Within r2SCAN on HSE06 geometries, W on Ga's site in zinc-blende GaAs in F-43m (charge 0, spin 1/2, about D2d symmetry, nucleus: W with 4 As at 2.45 Å, part of the defect and with the most spin) (remark: transition-metal guests' couplings missed their lab check; the ground state is unsure; the orbital term is left out, and may be large; the isotropic part lacks core polarization; in a test radical the isotropic part was over 25% off the all-electron value) is found to have an axial ¹⁸³W hyperfine coupling b (A∥ = a + 2b) of 15.0 MHz.
Within PBEsol on HSE06 geometries, W on Hf's site next to Y on Hf's site in HfZrO4 in Pc (polar orthorhombic phase, Hf and Zr in alternate (001) planes, charge 0, spin 1/2, about C1 symmetry, nucleus: W with 7 O at 1.89 to 2.25 Å, part of the defect and with the most spin) (remark: transition-metal guests' couplings missed their lab check; the orbital term is left out, and may be large; the isotropic part lacks core polarization) is found to have an axial ¹⁸³W hyperfine coupling b (A∥ = a + 2b) of -30.7 MHz.
A W dopant on a Si site (W_Si) in 3C-SiC (3C polytype, charge +1, spin 1/2, about D2d symmetry, nucleus: W with 4 C at 1.99 Å, part of the defect and with the most spin) was studied in PBEsol on HSE06 geometries (remark: transition-metal guests' couplings missed their lab check; not a gapped ground state in this method; the orbital term is left out, and may be large; the isotropic part lacks core polarization), where its axial ¹⁸³W hyperfine coupling b (A∥ = a + 2b) equals -19.2 MHz.